First-principles data

PET-MAD-S 1.6 (machine-learned potential) predicts that a neutral W-on-Mo antisite in TaVW4Mo2 (P-4m2) (32-atom cell, from the pure elements) has an E_f of 0.03 eV.

GGA-PBEsol predicts that a neutral interstitial N atom in Al₃AuRh₂Zr₃ (P-62m) (27 atoms per supercell, pure elements as reference) has an E_f of -1.05 eV.

LDA predicts that a neutral Zn antisite on the Ca site in ordered CaMg₀.₅Zn₁.₅ (P6₃/mmc) (36 atoms per supercell, pure elements as reference) (remark: doubtful: it includes the strain energy of another functional's geometry) has an E_f of 0.83 eV.

AM05 gives a neutral Pb vacancy in IrPbKH₆ (P3m1) (72 atoms per supercell, pure elements as reference) (remark: doubtful: it includes the strain energy of another functional's geometry) an E_f of 1.85 eV.

MACE-MPA-0 (machine-learned potential) gives a neutral Co antisite on the Si site (site 2 of 3) in Pt₃CoCa₂Si₄ (P-4m2) (30 atoms per supercell, pure elements as reference) an E_f of 1.05 eV.

r²SCAN predicts that a neutral interstitial B atom in Ti₃TaSr₄O₁₂ (Im-3m) (40 atoms per supercell, pure elements as reference) has an E_f of 5.40 eV.

HSE predicts that a neutral C vacancy (site 3 of 3) in Ti3C2O (C2/m) (36-atom cell, from the pure elements) (remark: doubtful: it includes the strain energy of another functional's geometry) has an E_f of 2.17 eV.

GGA-PBEsol predicts that a neutral Zn vacancy in ZnCd₃SSe₃ (Pm) (32 atoms per supercell, pure elements as reference) has an E_f of 3.26 eV.

GGA-PBEsol predicts that a neutral interstitial C atom in W₅Nb₃ (Im-3m) (supercell of 32 atoms, under tungsten-rich conditions) has an E_f of 0.68 eV.

r²SCAN gives a neutral Zr vacancy (3-fold site) in Zr4GaN3 (P63/mmc) (48-atom cell, from the pure elements) an E_f of 3.51 eV.

N12 predicts that a neutral Au vacancy (next to 10 Au and 2 Cu) in CuAu₅ (P-62m) (supercell of 36 atoms, under copper-rich conditions) (remark: doubtful: it includes the strain energy of another functional's geometry) has an E_f of 0.89 eV.

r²SCAN+rVV10 predicts that a neutral Ti antisite on the Ge site in CoIrTiGe (I-4m2) (32 atoms per supercell, pure elements as reference) has an E_f of -0.08 eV.

mBEEF gives a neutral O vacancy in InIr₂O₆ (P-31m) (27 atoms per supercell, pure elements as reference) (remark: doubtful: it includes the strain energy of another functional's geometry) an E_f of 3.06 eV.

HSE gives a neutral Ta vacancy (site 1 of 3) in VNbTa₄N₆ (P-6) (36 atoms per supercell, pure elements as reference) (remark: doubtful: it includes the strain energy of another functional's geometry) an E_f of 5.55 eV.

GGA-PBEsol gives a neutral Br interstitial in CdTlSbBr₆ (P312) (27 atoms per supercell, pure elements as reference) an E_f of 0.64 eV.

r²SCAN predicts that a neutral Cr vacancy (12-fold site) in Cr₂Mo (P6₃/mmc) (supercell of 36 atoms, under chromium-rich conditions) has an E_f of 1.73 eV.

GGA-PBEsol gives a neutral Ge-on-Cu antisite (site 3 of 4) in Cu9Zn2Ge (P4/mmm) (48-atom cell, from the pure elements) an E_f of 0.29 eV.

GGA-PBEsol gives a neutral S vacancy (next to 2 Mg and 2 Zn) in Zn₂MgS₃ (P31m) (36 atoms per supercell, pure elements as reference) an E_f of 3.64 eV.

HSE gives a neutral interstitial O atom in Ni₃RuSi₄ (R3) (32 atoms per supercell, pure elements as reference) (remark: doubtful: it includes the strain energy of another functional's geometry) an E_f of -0.54 eV.

OFR2 gives a neutral He interstitial in Y2HfP3 (P-3m1) (24-atom cell, from the pure elements) (remark: doubtful: it includes the strain energy of another functional's geometry) an E_f of 2.17 eV.

SevenNet-l3i5 (machine-learned potential) predicts that a neutral La vacancy in NbLaBa₂O₆ (I4/m) (40 atoms per supercell, pure elements as reference) has an E_f of 11.03 eV.

HSE gives a neutral P vacancy in Ga₃N₂P (I-4m2) (30 atoms per supercell, pure elements as reference) (remark: doubtful: it includes the strain energy of another functional's geometry) an E_f of 0.86 eV.

r²SCAN gives a neutral Ti vacancy (11-fold site) in AlTi₆As₂ (P31m) (27 atoms per supercell, pure elements as reference) (remark: doubtful: a label or description may not fit the structure that was computed) an E_f of 1.14 eV.

PET-MAD-S 1.6+D3(BJ) (machine-learned potential) gives a neutral H interstitial in CdHg3Te4 (R3m) (32-atom cell, from the pure elements) an E_f of 0.83 eV.

PET-OMat-S (machine-learned potential) predicts that a neutral C vacancy (site 1 of 5) in TiHf₆C₅N₂ (Cm) (42 atoms per supercell, pure elements as reference) has an E_f of 1.29 eV.

GGA-PBEsol gives a neutral Cu antisite on the Pd site (site 2 of 5) in Sn₃CuPd₁₂ (P4/mmm) (32 atoms per supercell, pure elements as reference) an E_f of 0.36 eV.

HSE predicts that a neutral Ru antisite on the Au site in Zn₂AuRu (P4/mmm) (32 atoms per supercell, pure elements as reference) (remark: doubtful: it includes the strain energy of another functional's geometry) has an E_f of 2.23 eV.

GGA-PBEsol predicts that a neutral Zr-on-Ga antisite in Zr2PtGa2 (P4/mbm) (30-atom cell, from the pure elements) has an E_f of 2.69 eV.

PET-OMat-S (machine-learned potential) predicts that a neutral Pt-on-Sn antisite in Pt5AlSn (P4/mmm) (28-atom cell, from the pure elements) has an E_f of 1.50 eV.

r²SCAN predicts that a neutral Al antisite on the Ti site in Al₇Ti (Fm-3m) (supercell of 32 atoms, under aluminum-rich conditions) has an E_f of 0.18 eV.

r²SCAN gives a neutral Ni antisite on the Pt site (site 1 of 3) in Cu₆NiPt₅ (Immm) (36 atoms per supercell, pure elements as reference) an E_f of 0.39 eV.

GGA-PBEsol gives a neutral F interstitial in Cd4SSe2Te (R3m) (48-atom cell, from the pure elements) an E_f of -1.94 eV.